DFT results

Within DFT-PBEsol, the (010) surface of TaNiP [Pnma] (5.3 Å film) is found to have a surface energy of 2.53 J/m². Within DFT (LDA), monoclinic TaNi₄Ga(100) surface [C2/m] (8.5 Å thick layer) (remark: doubtful: it includes the strain energy of another functional's geometry) is found to have a surface energy of 2.20 J/m². The (100) surface of HfTiNi2 [P21/m] (9.5 Å film) was studied in DFT-HSE06 (remark: doubtful: it includes the strain energy of another functional's geometry), where its surface energy equals 1.80 J/m². Within DFT-PBEsol, monoclinic Ti₃Pd₇(100) surface [C2/m] (6.9 Å thick layer) is found to have a surface energy of 2.11 J/m². Within DFT-HSE06, the (110) surface of PdAu2Sn4 [C2/m] (3.9 Å film) (remark: doubtful: it includes the strain energy of another functional's geometry) is found to have a surface energy of 0.68 J/m². Within DFT-PBEsol, orthorhombic Pd₄Au₃(110) surface [Immm] (11.4 Å thick layer) is found to have a surface energy of 1.43 J/m². The (110) surface of half-Heusler MgPdSb [F-43m] (11.1 Å film) was studied in DFT (LDA) (remark: doubtful: it includes the strain energy of another functional's geometry), where its surface energy equals 1.05 J/m². trigonal Pd₂Ag₇(0001) surface [P3̄1m] (20.8 Å thick layer) was studied in DFT-HSE06 (remark: doubtful: it includes the strain energy of another functional's geometry), where its surface energy equals 0.77 J/m². Within DFT-r2SCAN, monoclinic Bi₃SbTe₂(010) surface [C2/c] (20.9 Å thick layer) is found to have a surface energy of 0.22 J/m². Within DFT (LDA), tetragonal AgSn₄Sb₅(110) surface [I4/mmm] (12.0 Å thick layer) (remark: doubtful: it includes the strain energy of another functional's geometry) is found to have a surface energy of 0.42 J/m². Within r2SCAN+rVV10, orthorhombic VCr₂Pt₈(001) surface [Immm] (17.3 Å thick layer) (remark: doubtful: it includes the strain energy of another functional's geometry) is found to have a surface energy of 2.43 J/m². orthorhombic BaSe₃(001) surface [Cmcm] (5.8 Å thick layer) was studied in DFT-PBEsol, where its surface energy equals 0.22 J/m². Within DFT-HSE06, orthorhombic V₃GaC(110) surface [Cmcm] (11.3 Å thick layer) (remark: doubtful: it includes the strain energy of another functional's geometry) is found to have a surface energy of 2.98 J/m². tetragonal YbGa₂Al₂(100) surface [I4/mmm] (8.3 Å thick layer) was studied in rVV10 (remark: doubtful: it includes the strain energy of another functional's geometry), where its surface energy equals 0.93 J/m². rhombohedral BaMg₂Ag₂Ga₂(101̄1) surface [R3̄m] (11.6 Å thick layer) was studied in PET-OMat-S (machine-learned potential), where its surface energy equals 0.80 J/m². cubic TaW₂Mo(110) surface [F4̄3m] (4.5 Å thick layer) was studied in DFT-PBEsol, where its surface energy equals 3.22 J/m². rhombohedral Sr₂AuN(112̄0) surface [R3̄m] (3.8 Å thick layer) was studied in DFT-PBEsol, where its surface energy equals 0.55 J/m². tetragonal Cs₂NbSeCl₅(100) surface [I4mm] (3.6 Å thick layer) was studied in DFT-PBEsol, where its surface energy equals 0.11 J/m². Within DFT-PBEsol, monoclinic Sc₆GeSe₂S₃(010) surface [C2/m] (5.6 Å thick layer) is found to have a surface energy of 1.03 J/m². orthorhombic ZrMoGe(001) surface [Pnma] (8.3 Å thick layer) was studied in DFT-PBEsol, where its surface energy equals 2.38 J/m². The (010) surface of Mg2CdZnS4 [Cm] (6.0 Å film) was studied in DFT-r2SCAN, where its surface energy equals 0.57 J/m². Within DFT-r2SCAN, tetragonal Ru₃RhAl₄(100) surface [I4/mmm] (8.4 Å thick layer) is found to have a surface energy of 2.45 J/m². Within DFT-HSE06, the (001) surface of KBH4 [P42/nmc] (6.5 Å film) is found to have a surface energy of 0.11 J/m². The (010) surface of Y4AlCl5 [C2/m] (5.6 Å film) was studied in r2SCAN+D3(BJ)-ATM, where its surface energy equals 0.81 J/m².